[rev-vdW-DF2] WMoS4 (P-6m2): GH = 41.99 GPa, Young's modulus (Voigt–Reuss–Hill average) = 101.7 GPa, C11 = 233.4 GPa, C12 = 54.68 GPa, C13 = 10.88 GPa
[PET-OMat-S (machine-learned potential)] Cr3Ge5Se2Te6 (Cm): GH = 19.00 GPa, Young's modulus (Voigt–Reuss–Hill average) = 49.27 GPa, Poisson's ratio (Voigt–Reuss–Hill average) = 0.296, longitudinal sound velocity vl (polycrystalline) = 3.318 km s⁻¹, polycrystalline transverse sound velocity = 1.784 km s⁻¹, Debye temperature from elastic wave velocities = 202.6 K